Task: estimate the r²SCAN+rVV10 result for MgHg2ZnSe4 (I-4).
Answer: binding energy of a hydrogen-like donor 6.6 meV, orbital radius of a hydrogen-like donor 77.5 Å and static permittivity that screens a point charge 14.1

Task: estimate the r²SCAN result for chalcopyrite As₂BeGe.
Answer: binding energy of a hydrogen-like donor 30.6 meV, orbital radius of a hydrogen-like donor 19.2 Å and static permittivity that screens a point charge 12.2

Task: estimate the r²SCAN result for As₅BeGa₄Li (I4̄).
Answer: binding energy of a hydrogen-like donor 6.6 meV, orbital radius of a hydrogen-like donor 81.1 Å and static permittivity that screens a point charge 13.5

Q: What does r²SCAN give for C₃GaNSi₃ (Amm2)?
A: The binding energy of a hydrogen-like donor is 44.9 meV, the orbital radius of a hydrogen-like donor is 15.9 Å and the static permittivity that screens a point charge is 10.0.

Q: What does r²SCAN+rVV10 give for In₇P₈Tl (F4̄3m)?
A: The binding energy of a hydrogen-like donor is 4.5 meV, the orbital radius of a hydrogen-like donor is 117.9 Å and the static permittivity that screens a point charge is 13.7.

Task: estimate the r²SCAN+rVV10 result for BaMgTe₂ (R3̄m).
Answer: binding energy of a hydrogen-like donor 31.2 meV, orbital radius of a hydrogen-like donor 14.3 Å and static permittivity that screens a point charge 15.8

Q: What does r²SCAN+rVV10 give for CdPb₂S₃ (P3m1)?
A: The binding energy of a hydrogen-like donor is 0.8 meV, the orbital radius of a hydrogen-like donor is 129.4 Å and the static permittivity that screens a point charge is 74.2.

Q: What does r²SCAN give for Bi₂MgSe₄ (P4₁22)?
A: The binding energy of a hydrogen-like donor is 1.6 meV, the orbital radius of a hydrogen-like donor is 63.1 Å, the binding energy of a hydrogen-like acceptor is 3.0 meV, the orbital radius of a hydrogen-like acceptor is 34.9 Å and the static permittivity that screens a point charge is 69.2.

Q: What does r²SCAN give for HfO₄Sn₂ (P4₂/mbc)?
A: The binding energy of a hydrogen-like donor is 40.0 meV, the orbital radius of a hydrogen-like donor is 11.1 Å and the static permittivity that screens a point charge is 15.8.

Task: estimate the r²SCAN result for HgCdSi2As4 (I-4).
Answer: binding energy of a hydrogen-like donor 2.3 meV, orbital radius of a hydrogen-like donor 176.6 Å and static permittivity that screens a point charge 17.5

Q: What does r²SCAN+rVV10 give for ISbZn₂ (I4̄2d)?
A: The binding energy of a hydrogen-like donor is 12.0 meV, the orbital radius of a hydrogen-like donor is 47.7 Å and the static permittivity that screens a point charge is 12.5.

Task: estimate the r²SCAN result for GaO₅ScZn₂ (P6₃/mmc).
Answer: binding energy of a hydrogen-like donor 35.3 meV, orbital radius of a hydrogen-like donor 15.6 Å and static permittivity that screens a point charge 12.9

Task: estimate the r²SCAN result for chalcopyrite GeP₂Zn.
Answer: binding energy of a hydrogen-like donor 37.8 meV, orbital radius of a hydrogen-like donor 15.4 Å and static permittivity that screens a point charge 12.2

Task: estimate the r²SCAN+rVV10 result for As₃LiSr₂Zn₂ (P6₃/mmc).
Answer: binding energy of a hydrogen-like donor 10.7 meV, orbital radius of a hydrogen-like donor 33.4 Å and static permittivity that screens a point charge 17.9

Q: What does GGA-PBEsol give for GeN₂Sr (I4̄2d)?
A: The binding energy of a hydrogen-like donor is 19.7 meV, the orbital radius of a hydrogen-like donor is 24.0 Å and the static permittivity that screens a point charge is 15.2.

Task: estimate the r²SCAN result for In4Sn3O12 (P-1).
Answer: binding energy of a hydrogen-like donor 11.5 meV, orbital radius of a hydrogen-like donor 37.1 Å and static permittivity that screens a point charge 16.8

Q: What does r²SCAN+rVV10 give for Cl₂In₂O₅Sr₃ (Cmc2₁)?
A: The binding energy of a hydrogen-like donor is 40.25 meV, the orbital radius of a hydrogen-like donor is 12.5 Å and the static permittivity that screens a point charge is 14.5.

Q: What does r²SCAN+rVV10 give for wurtzite TeZn?
A: The binding energy of a hydrogen-like donor is 16.3 meV, the orbital radius of a hydrogen-like donor is 43.9 Å and the static permittivity that screens a point charge is 10.0.

Task: estimate the r²SCAN result for ScSe₃Y (R3c).
Answer: binding energy of a hydrogen-like donor 58.3 meV, orbital radius of a hydrogen-like donor 6.4 Å and static permittivity that screens a point charge 19.8

Q: What does r²SCAN give for ordered Sn₀.₁₂₅Ge₀.₅Si₀.₃₇₅ (P4̄3m)?
A: The binding energy of a hydrogen-like donor is 8.9 meV, the orbital radius of a hydrogen-like donor is 54.5 Å and the static permittivity that screens a point charge is 14.9.

Task: estimate the r²SCAN+rVV10 result for Se₄Y₂Zn (Fd3̄m).
Answer: binding energy of a hydrogen-like donor 14.3 meV, orbital radius of a hydrogen-like donor 34.1 Å and static permittivity that screens a point charge 14.7

Q: What does r²SCAN give for OZn (Immm)?
A: The binding energy of a hydrogen-like donor is 3.2 meV, the orbital radius of a hydrogen-like donor is 68.4 Å and the static permittivity that screens a point charge is 36.8.

Q: What does r²SCAN+rVV10 give for Zn2GaGeSiAs5 (C2221)?
A: The binding energy of a hydrogen-like donor is 5.6 meV, the orbital radius of a hydrogen-like donor is 95.5 Å and the static permittivity that screens a point charge is 13.5.

Task: estimate the r²SCAN+rVV10 result for As₄GaIn₃Te₄Zn₄ (P1).
Answer: binding energy of a hydrogen-like donor 5.4 meV, orbital radius of a hydrogen-like donor 102.7 Å and static permittivity that screens a point charge 13.1